DFT results

Task: estimate the PBEsol result for a Ta atom occupying a W lattice site (Ta(W)) in intermetallic WMo5 (space group P2/m) (16.7% Ta).
Answer: density of states within about 0.4 eV of the Fermi level 0.602 states/eV per atom

Q: What does PBE+D3(BJ) give for an Al atom occupying a Si lattice site (Al(Si)) (site 2 of 2) in Si3CO8 (space group C2) (1 in 12) (remark: doubtful: it includes the strain energy of another functional's geometry)?
A: The substitution energy is 1.88 eV.